Calculated properties

BaY2S3 (P-3m1, trigonal) was studied in PBEsol, where its B0 equals 80 GPa.

Pd5Ag2Au (Cmmm, orthorhombic) was studied in EAM (force field), where its B0 equals 168 GPa.

Within HSE06, B5P2AsSb2 (P1, triclinic) is found to have a B0 of 140 GPa.

Within PBEsol, FrLi2AgS2 (C2/m, monoclinic) is found to have a B0 of 10 GPa.

SrCaNF (R3m, rhombohedral) was studied in PET-MAD-S 1.6 (machine-learned potential), where its B0 equals 63 GPa.

Within HSE06, ScCuSeS (Cm, monoclinic) is found to have a B0 of 76 GPa.

ZnPSeS2 (C2/m, monoclinic) was studied in rVV10, where its B0 equals 32 GPa.

Within r2SCAN, Sr4Mg2BiP3 (Cm) is found to have a B0 of 43 GPa.